Sc4Sr2BaO9 (R-3m) by MACE-MPA-0 (machine-learned potential) -> bulk modulus 120 GPa
Sn2GeSSe5 (P3m1) by mBEEF -> harmonic mean of the directional hole effective masses 0.612 m_0
BaSrCdLaTe4 (P2/m) by DFT-HSE06 -> computed band gap 0.00 eV
Au2AlAsSe4 (I-4) by DFT-r2SCAN -> atomic volume 25.8 A^3/atom